DFT results

Formula; System; Method; Remark; Result
zircon-type ZrSiO4; vacancy on the Zr sublattice (V(Zr)), net spin 1 μB at charge -1 and 0 μB at charge -2; HISS; "one charge is never the lowest (negative U); such values missed their lab check"; "reorganization energy in charge state -1, from the optimized geometry of charge state -2 1.62 eV; mean number of phonons emitted (Huang–Rhys factor) on relaxing in charge state -1 from the charge -2 geometry 32; effective mode energy in charge state -1, one-dimensional -1/-2 configuration coordinate 45 meV; reorganization energy in charge state -2, from the optimized geometry of charge state -1 1.69 eV; mean number of phonons emitted (Huang–Rhys factor) on relaxing in charge state -2 from the charge -1 geometry 29; effective mode energy in charge state -2, one-dimensional -1/-2 configuration coordinate 54 meV"
α-aluminum(III) oxide; F at the O position (F(O)), net spin 1 μB at charge 0 and 0 μB at charge -1; HISS; "one charge is never the lowest (negative U); it has rearranged away from the named sites; such values missed their lab check"; "reorganization energy in charge state 0, from the optimized geometry of charge state -1 2.87 eV; reorganization energy in charge state -1, from the optimized geometry of charge state 0 2.15 eV"